Computed values

PBEsol on rescaled r²SCAN geometries run on excess fluorine atom in a-Ta4N5, one simulation cell, energetically preferred site, three Ta atoms at 2.08, 2.27 and 2.30 Å, ZPE neglected (remark: not checked against measurements; a most stable site has a host atom moved to another place, and a lower one may have been missed; a learned potential made the glass) finished: ΔE_sol per atom from F2(g) at the lowest-energy site = -4.06 eV
RPBE on rescaled r²SCAN geometries run on excess nitrogen atom in a-Ti42Si8N50, avg. over cells, w/o ZPE (remark: not checked against measurements; the glass itself settled at a site, which makes this unsure; a most stable site has a host atom moved to another place, and a lower one may have been missed; a learned potential made the glass) finished: ΔE_sol per atom from N2(g) at the lowest-energy site = -1.65 eV